First-principles data

With r2SCAN, we obtain for the (101) surface of CsHS in I4/m (6.0 Å film) a calculated band gap of 3.87 eV. With RS-DDH, we obtain for Ac4O4BrCl3 in I4mm a calculated band gap of 6.55 eV. With HISS, we obtain for a (110) film of Ti6C5 (about 9 Å thick, with Hf for the outermost Ti) a calculated band gap of 0.00 eV. Calculations on the (001) facet of RuSe2 in Pa-3 (9.0 Å slab) with HSE06@PBE yield a calculated band gap of 1.41 eV. Measurements on bulk RuSe2 (Pa-3) find a band gap of 0.9 eV.